Simulation summary

formula; symmetry; system; method; remark; result
free-standing (011) slab of polar orthorhombic (Pca21) ZrO2 with 12 cation layers; -; polar axis c, with 1 × (F⁻ added on the positive face and O replaced by F on the negative face) per 38 Å² cell; LDA on r2SCAN+rVV10 geometries; not checked against measurements; "γ_surf (mean of both faces, relative to the crystal and free HF and H2O at 0 K) 1.03 J/m²; excess energy over the bulk monoclinic (P21/c) polymorph and free HF and H2O molecules at 0 K 243.4 meV per cation; polymorph energy of the bulk from which the slab was cut, measured from the monoclinic (P21/c) bulk 40.1 meV per cation; vacuum level step across the film (positive-polarization side minus negative-polarization side) 1.91 eV"
free-standing (001) slab of polar orthorhombic (Pca21) Hf0.5Zr0.5O2 with 6 cation layers; -; polar axis c, Hf and Zr in alternate planes, with 1 × (O replaced by N on the positive face and O replaced by F on the negative face) per 26 Å² cell; PBEsol on r2SCAN+rVV10 geometries; not checked against measurements; "γ_surf (mean of both faces, relative to the crystal and free HF and NH3 and H2O at 0 K) 2.12 J/m²; energy relative to the bulk monoclinic (P21/c) phase and free HF and NH3 and H2O at 0 K 637.5 meV per cation; polymorph energy of the bulk from which the slab was cut, measured from the monoclinic (P21/c) bulk 55.8 meV per cation; vacuum level step across the film (positive-polarization side minus negative-polarization side) 0.36 eV"
m-HfO2 (-101) slab in vacuum (P21/c, 8 cation layers); -; with 3 × (O added as a peroxide) on each face per 35 Å² cell; LDA on r2SCAN+rVV10 geometries; not checked against measurements; "γ_surf (mean of both faces, relative to the crystal and free O2 at 0 K) 1.85 J/m²; energy with respect to the bulk monoclinic (P21/c) phase and isolated O2 at 0 K 501.6 meV per cation; energy of the peroxide-bearing film minus that of the bare film and the O2 consumed, per added O 0.101 eV; absolute electrostatic potential energy difference between the vacuum regions on either side of the slab 0.00 eV"
NiSi2; Fm-3m; (311) surface, outer planes as cut: Ni/Si/Si/Ni at depths of 0.0/0.4/1.2/1.6 Å; optB88-vdW//rev-vdW-DF2; "not checked against measurements; in this method the crystal is unstable against its neighbouring phases"; γ_surf (at mid-range chemical potentials) 1.62 J/m²